Calculated properties

orthorhombic Ho(SeO$_3$)Cl [#62], at T = 600 K by DFT (r2SCAN) => median group velocity v$_g$ of the heat carriers in the most thermally resistive direction 1.5 km s⁻¹, median lifetime of heat-carrying phonons along the direction of lowest thermal conductivity 4.1 ps
NiPdGaF6 [C2/c], at 300 K by r2SCAN+U => median speed of heat-carrying phonons along the highest-κ direction 1.5 km s⁻¹, median heat-carrier lifetime in the most thermally conductive direction 8.2 ps